When the transition state of the gas-phase protolysis ZrF3I + HI → ZrF2I2 + HF (singlet path) is calculated with ωB97X-D3(BJ), the bond-forming H···F distance is 1.28 angstrom and the Mayer bond order of the incipient H···F bond is 0.30.
When the product complex of the gas-phase protolysis Pt(NH2)F5 + NH3 → Pt(NH2)2F4 + HF (triplet) is calculated with ωB97X-D3(BJ), the d(H–F) for the bond formed by the reaction is 0.98 angstrom and the bond order (Mayer) of the H–F bond formed on going from reactants to products is 0.81.